## Zn2MoO4(TeO3) in P2_1, monoclinic, antisite Te on the Zn sublattice (TeZn), 2a position (0.02, 0, 0.26), optimal growth conditions for forming this defect
r²SCAN with HSE06 band edges results
remark: further charges may be stable
formation energy with Fermi level at valence band top (charge +4): -5.65 eV
formation energy with Fermi level at valence band top (charge +3): -4.50 eV
formation energy with Fermi level at valence band top (charge +2): -3.90 eV
formation energy with Fermi level at valence band top (charge +1): -0.68 eV
formation energy with Fermi level at valence band top (charge 0): 1.89 eV
formation energy with Fermi level at valence band top (charge -1): 5.66 eV

## NaAlSiO4 in Pca2_1, orthorhombic, vacancy on the O sublattice (VO), 4a position (0.24, 0.35, 0.4), optimal growth conditions for forming this defect
r²SCAN with HSE06 band edges results
remark: further charges may be stable
formation energy with Fermi level at valence band top (charge +2): -3.87 eV
formation energy with Fermi level at valence band top (charge +1): -0.90 eV
formation energy with Fermi level at valence band top (charge 0): 1.41 eV

## AgInP2Se6 in P-31c, trigonal, interstitial H (H(i))
DFT-HSE06 results
transition level above valence band (+1/-1): 1.02 eV
transition level below conduction band (+1/-1): 0.43 eV

## GaN, Sn migration by the interstitial mechanism, wurtzite, charge +4
RPA+ on r²SCAN's orbitals results
remark: In r2SCAN a form with the displaced host atom further from the guest, or the host further rearranged, lies up to 0.5 eV below the lowest compact form; this method missed its lab check
migration barrier (within the (0 0 1) plane): 2.08 eV

## NbO(AsO4) in P4/n, tetragonal, Si substitutional on As (SiAs)
r²SCAN with HSE06 band edges results
transition level above valence band (0/-1): 1.03 eV
transition level below conduction band (0/-1): 3.80 eV

## C3H3F3NNaO3S in Pnma, orthorhombic, (100) surface, HF termination above 2 F
r²SCAN+rVV10 results
surface energy: 0.08 J/m²

## Cu2ZnSnS4 in I-42m, tetragonal, vacancy on the Cu sublattice (VCu), defect formation energy minimized over growth conditions
r²SCAN with HSE06 band edges results
formation energy with Fermi level in mid gap: 0.51 eV

## Y1.75Ca0.25Ru2O7 in Fd-3m, random alloy
DFT-r2SCAN results
volume: 11.9 Å³ per atom

## InGa7Sb8 in F-43m, cubic, (110) surface, Ga4Sb4 termination above InGa3Sb4 and, on the other side, InGa3Sb4 termination above Ga4Sb4
r²SCAN+rVV10 results
mean surface energy: 0.65 J/m²
mean tensile surface stress averaged over directions: 0.5 N/m

## fluorite-type PtSn2 in Fm-3m, dilute Al solute
DFT-r2SCAN results
remark: it replaces Sn
heat of solution at saturation: 0.15 eV
change of volume: -10.4 Å³ per solute atom

## Y4Sb3 in I-43d, (211) surface, ending in Y over Y and Sb and, on the other side, ending in Y over Sb
r²SCAN+rVV10 results
mean surface energy: 1.17 J/m²
mean tensile surface stress averaged over directions: 0.5 N/m

## Fe3Co in P4/mmm, neutral Co vacancy, Co-rich
DFT-r2SCAN results
unrelaxed formation energy: 2.96 eV
change of net moment: -1.6 μB

## InAl2P3 in Cc, monoclinic, antisite P on the Al sublattice (PAl), at (0.0, 0.42, 1), Wyckoff 4a
DFT-HSE06 results
transition level above valence band (+2/+1): 1.32 eV
transition level below conduction band (+2/+1): 1.00 eV
transition level above valence band (+1/0): 1.41 eV
transition level below conduction band (+1/0): 0.91 eV
transition level above valence band (0/-1): 2.23 eV
transition level below conduction band (0/-1): 0.09 eV

## Co5Ge3 in Cmmm, orthorhombic, (221) surface, CoGe termination above Co3Ge
DFT-r2SCAN results
outer atoms move out from slab middle (Co): -0.07 Å
outer atoms move out from slab middle (Ge): 0.07 Å

## MnV4Se8 in F-43m, (111) surface, ending in Mn over Se, from the bulk band edges
DFT-r2SCAN results
ionization energy: 5.92 eV

## Mo0.881W0.119S2 in P6_3/mmc, hexagonal, random solid solution
r²SCAN+rVV10 results
mean nearest neighbour distances (W–S): 2.40 Å
mean nearest neighbour distances (Mo–S): 2.40 Å